Simulation summary

rSCAN run on In6AlGaSe8 [Amm2] finished: mean electron effective mass = 0.43 electron masses
DFT-PBEsol run on MgCd3SSe3 [R3m], strained +1.8% in shear between [1-100] and [11-20] finished: mean electron effective mass = 0.10 electron masses
DFT-PBEsol run on Zn2SSe [P3m1] finished: mean electron effective mass = 0.13 electron masses
rev-vdW-DF2 run on SnGe3Se4 [Pm], -2% strain applied along the [100] axis finished: mean electron effective mass = 0.22 electron masses
DFT-PBE run on CaNbAsO6 [P312] finished: mean electron effective mass = 0.65 electron masses
DFT-PBEsol run on LaLuTa2O8 [C2], -1.2% (100) biaxial strain finished: mean electron effective mass = 1.42 electron masses
DFT-PBEsol run on FeGa3 (iron trigallide) [P42/mnm], +1.2% (001) biaxial strain finished: mean electron effective mass = 0.94 electron masses
DFT-PBEsol run on Sb4Se5S, nanosheet, ΔL/L0 = +1.6% along the in-plane direction orthogonal to a shortest lattice vector, other dimensions clamped finished: mean electron effective mass = 0.25 electron masses
LAK run on BiLuAl2O6 [I-42m], pressurized to 4 GPa finished: mean electron effective mass = 0.33 electron masses
DFT-PBEsol run on GeSi9 [Cm], pressurized to 6 GPa (remark: doubtful) finished: mean electron effective mass = 0.25 electron masses
DFT-PBEsol run on CdZnS2 [P3m1], +1% biaxial strain in (0001), no Poisson relaxation finished: mean electron effective mass = 0.14 electron masses
DFT-r2SCAN run on Mg4SSeTe2 [P3m1] finished: mean electron effective mass = 0.24 electron masses
DFT-r2SCAN run on NaH6TeO6F [R3] finished: mean electron effective mass = 0.73 electron masses
AM05 run on La2LuAlO6 [P-6m2] finished: mean electron effective mass = 0.43 electron masses
DFT (LDA) run on LiLaSb2O7 [I-4m2], -4.5% biaxial strain in the (001) plane finished: mean electron effective mass = 0.27 electron masses
DFT-PBEsol run on HfZrTi2O8 [Cmm2] (remark: doubtful: the result may have an error that comes from the set-up or the analysis) finished: mean electron effective mass = 1.98 electron masses
DFT (LDA) run on NaIO2F2 [Cmcm] (remark: doubtful) finished: mean electron effective mass = 1.74 electron masses
DFT (LDA) run on GaB2PAs2 [P3m1] finished: mean electron effective mass = 0.32 electron masses
DFT-PBEsol run on Ge2SiN4 [Pm], +2% (001) biaxial strain finished: mean electron effective mass = 0.32 electron masses
DFT-PBEsol run on Mg3CdZn2O6 [Cm], -3% strain applied along the [010] axis (remark: doubtful: the differences between the cells may be largely numerical noise or rounding) finished: mean electron effective mass = 0.25 electron masses
DFT-PBE run on Sc3InN4 [C2/m], -1.5% (001) biaxial strain finished: mean electron effective mass = 0.45 electron masses
DFT-PBE run on BaSrTi2O6 [P4/mmm] finished: mean electron effective mass = 0.57 electron masses
DFT-PBE run on M'-YTaO4 [P2/c], +1.6% uniaxial strain along [100], other dimensions held finished: mean electron effective mass = 1.87 electron masses
LAK run on CaPt3O6 [Cmmm] finished: mean electron effective mass = 2.32 electron masses